{"compound": "V_O–N complex near the a-HfO₂/a-SiO₂ interface, model 2", "system": "1.0 Å into the amorphous HfO2 from interface 1", "method": "r²SCAN", "remark": "one site in one model; shallow levels aren't counted; includes a wider rearrangement of the stack; a more oxidized form may be more stable", "stable charge state at the VBM of amorphous HfO₂ [e]": 5, "stable charge q with the Fermi energy at the amorphous HfO₂ conduction-band edge [e]": -1}